Simulation summary

HSE06 predicts that one added water molecule (whole or as two hydroxyls) in amorphous In-Ga-Zn oxide (In:Ga:Zn = 5:1:3) (mean over sites beside voids, Fermi level at the conduction band minimum, against water vapour) (remark: a learned potential made the glass; not checked against measurements, and a related check on crystals missed; without dispersion) has a formation energy (charge 0, as two hydroxyls) of -1.03 eV and a formation energy (charge 0, as a whole molecule) of -0.13 eV.

rev-vdW-DF2 gives Zn(Me-amd) adsorbed on Ru(0001) (Me-amd: N,N'-dimethylacetamidinate) (remark: this method missed its lab check; some starts fell apart, so it may be short-lived) a formation energy ΔE_f with respect to solid zinc and gaseous CH4, NH3 and H2 of 2.41 eV.

r2SCAN+rVV10//rev-vdW-DF2 gives cyclo[C(CH2CH3)CH2CHCHCHCH](ads) on Mo(321) (remark: the same calculation in rev-vdW-DF2 missed its lab check) an E_form using CH4 gas and H2 gas as references of 5.51 eV.

r2SCAN+rVV10//rev-vdW-DF2 gives Al(CH3)3F on Al-terminated gamma-TiAl(110) (remark: the same calculation in rev-vdW-DF2 missed its lab check; the slab's lower magnetic state isn't used) a formation energy ΔE_f with respect to solid aluminum and gaseous CH4, HF and H2 of -0.55 eV.

HSE06 gives interstitial F in amorphous In-Ga-Zn oxide (In:Ga:Zn = 1:3:2) (at a site where it rests at charge -1 as a fluoride ion, with F bonded to Zn at 1.96 Å, Ga at 1.98 Å, Fermi level at the conduction band minimum, against ½F2) (remark: a learned potential made the glass; not checked against measurements; one site in one model) a formation energy in charge state -1 of -3.41 eV.

r²SCAN predicts that O at an interstitial site in low-density amorphous InGaZnO4, ρ = 4.75 g cm⁻³ (at a site where it rests at charge 0 as a peroxide ion, with O bonded to Ga at 1.90 Å, Ga at 1.95 Å, and O bonded to Zn at 2.07 Å, In at 2.33 Å, Fermi level at the conduction band minimum, against ½O2) (remark: a learned potential made the glass; not checked against measurements, and a related check on crystals missed; one site in one model) has a formation energy in charge state 0 of 0.81 eV and a formation energy in charge state -2 of -0.92 eV.

HISS predicts that the Cl_O defect in amorphous Ga2O3 (site: O, original coordination: 3 Ga (1.90, 1.90, 1.98 Å), Fermi level: CBM, reference states: ½Cl2 and ½O2) (remark: a learned potential made the glass; not checked against measurements; one site in one model) has a formation energy in charge state +1 of 3.85 eV and a formation energy in charge state -1 of 3.65 eV.

HISS gives one F atom replacing one O atom in amorphous In-Ga oxide (In:Ga atomic ratio 2:1) (O site originally coordinated by Ga (1.81 Å) and two In (2.14, 2.28 Å), E_F at the CBM, referenced to ½F2 and ½O2) (remark: a learned potential made the glass; not checked against measurements; one site in one model) a formation energy in charge state +1 of -1.22 eV and a formation energy in charge state -1 of 1.01 eV.

rev-vdW-DF2 gives CH on Ni/Si-terminated NiSi(111) with 13.0 preadsorbed Si atoms per nm² (slab cell with a surface area of 1.16 nm²) (remark: this method missed its lab check on clean surfaces) an E_form using CH4 gas and H2 gas as references of 1.00 eV and a change in E_ads with respect to the pristine surface (positive = less strongly bound) of 0.06 eV.

r2SCAN+rVV10//rev-vdW-DF2 gives Co(0001) with adsorbed Al(CH3)3Cl (remark: the same calculation in rev-vdW-DF2 missed its lab check; a bond is so stretched that an adsorbate may be little more than its pieces; some starts fell apart, so it may be short-lived) a formation energy ΔE_f with respect to solid aluminum and gaseous CH4, HCl and H2 of -1.00 eV.

r2SCAN+rVV10//rev-vdW-DF2 gives NH2NH on F-precovered Ir(111) (11.6 F/nm²) (slab cell with a surface area of 1.03 nm²) (remark: the same calculation in rev-vdW-DF2 missed its lab check on clean surfaces) an E_form using NH3 gas and H2 gas as references of -1.41 eV and a change in E_ads with respect to the pristine surface (positive = less strongly bound) of -1.68 eV.

r²SCAN predicts that H interstitial near the amorphous SiO2/amorphous InGaZnO4 interface (a-SiO2, 0.6 Å from interface 2, 1 O (q = +1) or 1 In + 1 Zn (q = -1) neighbors, E_F at a-InGaZnO4 VBM, chemical potential from the H2 molecule) (remark: one site in one model; not checked against measurements) has a defect formation energy in charge state +1 of -2.11 eV.

r2SCAN+rVV10//rev-vdW-DF2 gives ring-C6 adsorbed on Si-terminated PtSi(011) (axes b < a < c) (ring-C6: a ring of bare carbon atoms) (remark: the same calculation in rev-vdW-DF2 missed its lab check) an E_form using CH4 gas and H2 gas as references of 14.18 eV.

r2SCAN+rVV10//rev-vdW-DF2 predicts that adsorbed CH3C(CH2)CH2 on ε-TaN(10-11) (N termination) (remark: the same calculation in rev-vdW-DF2 missed its lab check) has an E_form using CH4 gas and H2 gas as references of 1.88 eV.

r²SCAN predicts that amorphous indium gallium oxide (In:Ga = 3:1 in atomic ratio) with interstitial fluorine (fluoride site at q = -1, bond lengths F–Ga 2.05 and 2.07 Å, F–In 2.19 Å, E_F at the CBM, relative to ½F2) (remark: a learned potential made the glass; not checked against measurements; one site in one model) has a formation energy in charge state -1 of -2.58 eV.

r²SCAN predicts that amorphous indium zinc oxide (In:Zn = 1:1 in atomic ratio) with interstitial oxygen (peroxide configuration when the defect charge is 0, one O coordinated by Zn (2.12 Å) and In (2.19 Å), the other by three In (2.25, 2.34, 2.55 Å), Fermi energy at the conduction band edge, referenced to ½O2) (remark: a learned potential made the glass; not checked against measurements, and a related check on crystals missed; a single hole may be bound too weakly; one site in one model; includes a lasting rearrangement of the glass) has a formation energy in charge state -1 of 0.55 eV.

r²SCAN gives interstitial O in amorphous In-Ga-Zn-O with an In:Ga:Zn atomic ratio of 3:1:1 (at a site where it rests at charge 0 as a peroxide ion, with O bonded to Zn at 1.97 Å, Ga at 2.04 Å, and O bonded to In at 2.09 Å, In at 2.19 Å, Fermi level at the conduction band minimum, against ½O2) (remark: a learned potential made the glass; not checked against measurements, and a related check on crystals missed; one site in one model) a formation energy in charge state 0 of 0.57 eV and a formation energy in charge state -2 of -0.02 eV.

HISS predicts that interstitial F in amorphous In-Ga-Zn-O with an In:Ga:Zn atomic ratio of 1:3:6 (fluoride site at q = -1, F–Zn bond lengths 2.06, 2.10 and 2.23 Å, E_F at the CBM, referenced to ½F2) (remark: a learned potential made the glass; not checked against measurements; one site in one model) has a formation energy in charge state -1 of -4.26 eV.

RPBE//rev-vdW-DF2 predicts that Cu(111) with adsorbed CH3C(O)2CHC(CH3)O (remark: the same calculation in rev-vdW-DF2 missed its lab check) has a formation energy E_f with respect to gaseous CH4, H2O and H2 of 8.75 eV.

rev-vdW-DF2 predicts that cyclo-CCCH2CHCHCCHCH adsorbed on the Al/Ir-terminated IrAl(110) surface (remark: this method missed its lab check) has an E_form using CH4 gas and H2 gas as references of 9.08 eV.

optB88-vdW//rev-vdW-DF2 gives CH3CH/MoSi2(10-11) (hexagonal phase, Si termination) (remark: the same calculation in rev-vdW-DF2 missed its lab check) an E_form using CH4 gas and H2 gas as references of 0.96 eV.

r²SCAN predicts that interstitial Cl in amorphous Ga-Zn oxide (Ga:Zn = 1:5) (at a site where it rests at charge -1 as a chloride ion, with Cl bonded to Zn at 2.29 Å, Zn at 2.41 Å, Fermi level at the conduction band minimum, against ½Cl2) (remark: a learned potential made the glass; not checked against measurements; one site in one model) has a formation energy in charge state -1 of -1.93 eV.

r2SCAN+rVV10//rev-vdW-DF2 predicts that PH on Ni-terminated delta-Ni2Si(100) (axes b < a < c) (remark: the same calculation in rev-vdW-DF2 missed its lab check) has an E_form using PH3 gas and H2 gas as references of -1.37 eV.

RPBE//rev-vdW-DF2 gives CH3CCCCH3 on the Al/Rh-terminated (110) surface of RhAl (remark: the same calculation in rev-vdW-DF2 missed its lab check) an E_form using CH4 gas and H2 gas as references of 6.97 eV.

RPBE//rev-vdW-DF2 gives CoH(PF2)(PF3)2 adsorbed on Al/Co-terminated CoAl(110) (remark: the same calculation in rev-vdW-DF2 missed its lab check; the program warned about an electronic state; some starts fell apart, so it may be short-lived) a formation energy ΔE_f with respect to solid cobalt and gaseous HF, PH3 and H2 of -5.21 eV.

r2SCAN+rVV10//rev-vdW-DF2 predicts that IrCp adsorbed on Si-terminated IrSi(011) (axes b < a < c) (remark: the same calculation in rev-vdW-DF2 missed its lab check) has a formation energy relative to Ir(s), CH4(g) and H2(g) of 5.08 eV.

r²SCAN gives amorphous gallium zinc oxide (Ga:Zn = 2:1 in atomic ratio) with interstitial oxygen (at a site where it rests at charge 0 as a peroxide ion, with O bonded to Ga at 1.92 Å, Zn at 1.96 Å, and O bonded to Ga at 1.87 Å, Fermi level at the conduction band minimum, against ½O2) (remark: a learned potential made the glass; not checked against measurements, and a related check on crystals missed; one site in one model; the holes would rather be in the valence band) a formation energy in charge state 0 of 1.11 eV.

optB88-vdW//rev-vdW-DF2 gives MoH2Cp adsorbed on Si-terminated Mo5Si3(110) (remark: the same calculation in rev-vdW-DF2 missed its lab check) a formation energy relative to Mo(s), CH4(g) and H2(g) of 3.62 eV.

HSE06 (relaxed in HSE06) predicts that the F_O defect in a-In-Ga-Zn-O with a cation ratio of In:Ga:Zn = 5:1:6 (O site originally coordinated by Ga (1.82 Å) and two In (2.15, 2.16 Å), E_F at the CBM, referenced to ½F2 and ½O2) (remark: a learned potential made the glass; not checked against measurements; one site in one model; may include the glass's own relaxation) has a formation energy in charge state +1 of -0.95 eV and a formation energy in charge state -1 of 1.78 eV.

DD-PBE0 predicts that N on O's site in amorphous In-Ga-Zn oxide (In:Ga:Zn = 3:2:1) (at an O site originally bonded to Ga at 1.87 Å, Zn at 2.04 Å, Zn at 2.09 Å, In at 2.10 Å, Fermi level at the conduction band minimum, against ½N2 and ½O2) (remark: a learned potential made the glass; not checked against measurements, and a related check on crystals missed; one site in one model) has a formation energy in charge state -1 of 3.59 eV.

DD-PBE0 gives a N2 molecule at an interstitial site in amorphous InGaZnO with an In:Ga:Zn ratio of 2:1:1 (E_F = E_CBM, with respect to N2(g), site bordering a void, geometry at charge 0: N2 molecule, one N with d(N–Zn) = 2.40 Å, the other without metal bonds) (remark: a learned potential made the glass; not checked against measurements; without dispersion; one site in one model) a formation energy in charge state 0 of 1.63 eV.

RPBE//rev-vdW-DF2 gives C2H5 adsorbed on Al-terminated θ-CuAl2(001) precovered with 4.1 C2H5 per nm² (slab cell with a surface area of 1.46 nm²) (remark: the same calculation in rev-vdW-DF2 missed its lab check on clean surfaces; the surface itself rearranges) an E_form using CH4 gas and H2 gas as references of 1.83 eV and a change in E_ads with respect to the pristine surface (positive = less strongly bound) of 0.47 eV.